Computed values

Q: What does PW91 give for YSc2InN4 (Cmme) (remark: doubtful: it includes the strain energy of another functional's geometry)?
A: The ΔE relative to the I4/mmm configuration is -27.78 meV per atom.